FeSi-type rhodium germanide; r2SCAN; RMS Fermi velocity vF,rms 3.45 10⁵ m/s
Pd3HgPbSe2 (R-3m); r2SCAN; RMS Fermi velocity vF,rms 4.37 10⁵ m/s; intermediate-to-minimum plasma frequency ratio 1.2
Ga1 Ru2 V1 (I4/mmm); r2SCAN; RMS Fermi velocity vF,rms 2.62 10⁵ m/s
Ru1 V2 (P-3m1); r2SCAN; RMS Fermi velocity vF,rms 4.03 10⁵ m/s
Nb5 S1 V4 (Amm2); r2SCAN; RMS Fermi velocity vF,rms 2.66 10⁵ m/s; plasma frequency anisotropy ωp,max/ωp,min 3.80
C2 Mo1 Sc1 (P63/mmc); r2SCAN; RMS Fermi velocity vF,rms 3.30 10⁵ m/s
antiperovskite Mn3PdN; r2SCAN; RMS Fermi velocity vF,rms 3.38 10⁵ m/s; majority-minus-minority spin difference in the squared Drude plasma frequency Δ(ω_p²) 0.0 eV²
MnCu2P2 (P-4m2); r2SCAN; RMS Fermi velocity vF,rms 5.37 10⁵ m/s; majority-minus-minority spin difference in the squared Drude plasma frequency Δ(ω_p²) 0.0 eV²
Ru1 Zr3 (P4/mmm); r2SCAN; RMS Fermi velocity vF,rms 4.52 10⁵ m/s
Ba3 Ge3 Sr2 (P1); r2SCAN; RMS Fermi velocity vF,rms 2.93 10⁵ m/s
TaSi (Cmcm); r2SCAN; RMS Fermi velocity vF,rms 6.39 10⁵ m/s
Hf1 Se4 Ta1 (P2/m); r2SCAN; RMS Fermi velocity vF,rms 5.72 10⁵ m/s; largest minus smallest plasma energy calculated with r2SCAN 3.34 eV
parkerite (Ni3Bi2S2); r2SCAN; RMS Fermi velocity vF,rms 5.85 10⁵ m/s; intermediate-to-minimum plasma frequency ratio 1.3
Ga1 Pd2 Y1 (Pnma); r2SCAN; RMS Fermi velocity vF,rms 3.87 10⁵ m/s
N3 Sn1 Ti4 (P63/mmc); r2SCAN; RMS Fermi velocity vF,rms 3.55 10⁵ m/s
Ga3 Zr2 (Fdd2); r2SCAN; RMS Fermi velocity vF,rms 4.08 10⁵ m/s